Computed values

Within PBEsol ΔSCF on r2SCAN geometries, B on Ga's site next to interstitial N in wurtzite GaN (space group P63mc) (charge -1, atom: N with 1 B at 1.44 Å, 1 N at 1.47 Å and 1 Ga at 2.00 Å, part of the defect) (remark: such values missed their lab check) is found to have a N 1s XPS chemical shift relative to the defect-free host of -0.97 eV.
An N atom (in C6H18HfN3; bonded to 2 C and Hf, and to Hf of the surface) of the adsorbed product of the step N-H* + Hf(NMe2)4 → N-Hf(NMe2)3* + HNMe2 on aminated (001)-oriented monoclinic HfO2 with surface densities of 3.8 nm⁻² for bridging NH2 and 3.8 nm⁻² for bridging OH (surface coverage 0.95 nm⁻²) was studied in r2SCAN ΔSCF on r2SCAN+rVV10 geometries (remark: not checked against measurements; the surface is metastable, as it has a lower form; the product may have lower forms), where its N 1s binding energy shift relative to N bonded to 2 C and one Hf in gas-phase TDMAH equals -0.74 eV, its N 1s BE shift due to initial-state effects, relative to N with bonds to 2 C and Hf in Hf(NMe2)4 vapor equals 0.34 eV and its screening component of ΔEB(N 1s) vs. N bound to 2 C and Hf in TDMAH vapor equals -1.08 eV.